{"formula": "In3PSb2", "sg": "#119", "case": "+1.5% equibiaxial strain in (001)", "xc": "PET-MAD-S 1.6 (machine-learned potential)", "volume per atom [Å³/atom]": 32.0}
{"formula": "W2Mo2S7Se", "case": "free-standing 2D crystal, under an in-plane biaxial strain of +0.5%", "xc": "Stillinger-Weber (force field)", "ΔE vs. the undeformed cell [meV per atom]": 0.637, "average in-plane stress (tensile positive) [N/m]": 0.704}
{"formula": "CoPt4Pd3Si8", "sg": "#6", "case": "+1.2% [100] uniaxial strain", "xc": "PET-OMat-S (machine-learned potential)", "volume per atom [Å³/atom]": 14.8}
{"formula": "ZrTi2Ni9", "sg": "#166", "xc": "PBE", "volume per atom [Å³/atom]": 12.2}
{"formula": "AgIn", "sg": "#221", "xc": "PBE+D3", "ΔEf [eV atom⁻¹]": 0.02}
{"formula": "InGaAs2", "sg": "#156", "xc": "PET-OMat-S (machine-learned potential)", "lowest zone-center optical phonon frequency (negative if imaginary) [cm-1]": 43.63}
{"formula": "AlSc4N5", "sg": "#87", "case": "under uniaxial strain of +1.5% in the [001] direction, other dimensions fixed", "xc": "PBEsol", "calculated smallest valence-to-conduction band gap at the same k-point [eV]": 1.109}
{"formula": "WHfS4", "sg": "#156", "xc": "PBE", "electronic density of states near the Fermi level (within about 0.2 eV) [states/eV per atom]": 0.266}